Calculated properties

Li5Pd [P-62m] by HSE03 -> bulk modulus 26 GPa
Ga2NAs [P3m1], under biaxial strain of -0.5% in the (0001) plane by r2SCAN -> density of states within about 0.2 eV of the Fermi level 0.112 states/eV per atom, Drude plasma energy (mean over directions) 2.426 eV, Drude plasma energy (in the basal plane) 2.668 eV, Drude plasma energy (along c) 1.851 eV, resistivity times mean free path, ρλ (mean over directions) 49.83 10⁻¹⁶ Ω m², resistivity times mean free path, ρλ (in the basal plane) 39.92 10⁻¹⁶ Ω m²
LaHBr2 [P6_3/mmc] by r2SCAN+D3(BJ) -> volume 25 Å³ per atom
BaLaS2 [C2/m] by HSE06 -> volume 28 Å³ per atom